Simulation summary

## lanthanum bismuth iron oxide (LaBiFe2O6) (#155), at 7.5 GPa
CHGNet 0.3.0 (machine-learned potential) results
volume: 11.8 Å³/atom